Pd₃W [P6₃/mmc] by MACE-MPA-0 (machine-learned potential) → GH 81.15 GPa, Young's modulus (Voigt–Reuss–Hill average) 215.9 GPa, elastic constant C11 332.0 GPa, elastic constant C12 166.6 GPa, elastic constant C13 137.1 GPa, elastic constant C33 362.6 GPa
LiPd₂Ca₂ [Immm] by MACE-MPA-0 (machine-learned potential) → GH 23.23 GPa, Young's modulus (Voigt–Reuss–Hill average) 59.99 GPa, νH 0.291, polycrystalline longitudinal sound velocity 4.181 km s⁻¹, polycrystalline shear wave velocity 2.270 km s⁻¹, Debye temperature from elastic constants 268.7 K
CuFr₂F₅ [P4/mmm] by HSE06 hybrid DFT → GH 13.24 GPa, Young's modulus (Voigt–Reuss–Hill average) 33.50 GPa, elastic constant C11 40.40 GPa, elastic constant C12 6.57 GPa, elastic constant C13 14.98 GPa, elastic constant C33 72.33 GPa
BiAu₂K₃CsSb [Pm] by SevenNet-l3i5 (machine-learned potential) (remark: doubtful: it relaxed to a cell whose proportions differ from the given one's by over 8%) → GH 3.67 GPa, Young's modulus (Voigt–Reuss–Hill average) 10.07 GPa, maximum zone-centre phonon frequency ω_max of the modelled cell 180.9 cm-1, formation energy referenced to the Pm phases of CsK₃Au₂Sb₂ and CsK₃Au₂Bi₂ 0.778 meV atom⁻¹, νH 0.374, polycrystalline longitudinal sound velocity 1.865 km s⁻¹
Be₂Cd₂MgTe₅ [I4̄m2] by PET-MAD-S 1.6 (machine-learned potential) → GH 20.47 GPa, Young's modulus (Voigt–Reuss–Hill average) 53.19 GPa, elastic constant C11 76.15 GPa, elastic constant C12 18.91 GPa, elastic constant C13 34.92 GPa, elastic constant C33 68.18 GPa
MgSrOTe [P6₃mc] by SevenNet-l3i5 (machine-learned potential) → GH 20.78 GPa, Young's modulus (Voigt–Reuss–Hill average) 53.23 GPa, elastic constant C11 73.65 GPa, elastic constant C12 32.16 GPa, elastic constant C13 25.27 GPa, elastic constant C33 56.50 GPa
In2Al3P3Sb2 [R3m] by PET-OMAD-S (machine-learned potential) → GH 26.31 GPa, Young's modulus (Voigt–Reuss–Hill average) 68.95 GPa, elastic constant C11 97.59 GPa, elastic constant C12 43.67 GPa, elastic constant C13 35.21 GPa, elastic constant C33 122.3 GPa
ordered In₀.₂₅Ga₀.₇₅As₀.₅Sb₀.₅ [Pm] by PET-OMAD-S (machine-learned potential) → GH 27.19 GPa, Young's modulus (Voigt–Reuss–Hill average) 69.63 GPa, νH 0.281, Vickers hardness (empirical model) 4.105 GPa, polycrystalline longitudinal sound velocity 4.013 km s⁻¹, polycrystalline shear wave velocity 2.216 km s⁻¹
In2Ga4AlSb7 [Imm2] by PET-OMAD-S+D3(BJ) (machine-learned potential) → GH 24.07 GPa, Young's modulus (Voigt–Reuss–Hill average) 62.44 GPa, νH 0.297, Vickers hardness (empirical model) 3.634 GPa, polycrystalline longitudinal sound velocity 3.846 km s⁻¹, polycrystalline shear wave velocity 2.066 km s⁻¹
TaMgN₂ [R3̄m] by PET-MAD-S 1.6 (machine-learned potential) → GH 140.9 GPa, Young's modulus (Voigt–Reuss–Hill average) 349.1 GPa, elastic constant C11 448.6 GPa, elastic constant C12 119.9 GPa, elastic constant C13 109.5 GPa, elastic constant C33 429.5 GPa
Nb₂Ta₂V [C2/m] by PET-OMAD-S (machine-learned potential) → GH 20.93 GPa, Young's modulus (Voigt–Reuss–Hill average) 60.18 GPa, νH 0.437, polycrystalline longitudinal sound velocity 3.979 km s⁻¹, polycrystalline shear wave velocity 1.328 km s⁻¹, Debye temperature from elastic constants 175.8 K
La2RuGe [Amm2] by PET-OMat-S (machine-learned potential) → GH 22.50 GPa, Young's modulus (Voigt–Reuss–Hill average) 60.40 GPa, νH 0.342, polycrystalline longitudinal sound velocity 3.583 km s⁻¹, polycrystalline shear wave velocity 1.754 km s⁻¹, Debye temperature from elastic constants 198.9 K
InP by PET-OMAD-S (machine-learned potential) → GH 31.63 GPa, Young's modulus (Voigt–Reuss–Hill average) 81.36 GPa, elastic constant C11 90.40 GPa, elastic constant C12 49.95 GPa, elastic constant C44 42.69 GPa, νH 0.286 [observed: shear modulus = 34 GPa, Young's modulus = 92 GPa (zincblende, single crystal, 300 K, any direction within (111) plane, derived from measured elastic constants, ultrasound velocity), C11 = 101.1 GPa (298 K), C12 = 57.6 GPa (single crystal, 298 K), C44 = 46 GPa (cubic ZnS structure), Poisson's ratio = 0.36]
Cd₃SrC₄N₈ [R3̄m] by DFT (PBEsol) → GH 21.28 GPa, Young's modulus (Voigt–Reuss–Hill average) 59.02 GPa, elastic constant C11 107.4 GPa, elastic constant C12 53.20 GPa, elastic constant C13 72.22 GPa, elastic constant C33 229.2 GPa
Sn₇Ge₄Si [P3m1] by GFN1-xTB (tight binding) → GH 17.53 GPa, Young's modulus (Voigt–Reuss–Hill average) 47.45 GPa, elastic constant C11 75.37 GPa, elastic constant C12 41.19 GPa, elastic constant C13 40.30 GPa, elastic constant C33 93.88 GPa
ordered Hf₀.₂₅Ti₀.₇₅Ir [Imm2] by PET-OMat-S (machine-learned potential) → GH 60.27 GPa, Young's modulus (Voigt–Reuss–Hill average) 164.7 GPa, maximum zone-centre phonon frequency ω_max of the modelled cell 265.5 cm-1, formation energy referenced to the Cmmm phases of TiIr and HfIr 24.35 meV atom⁻¹, νH 0.366, polycrystalline longitudinal sound velocity 4.457 km s⁻¹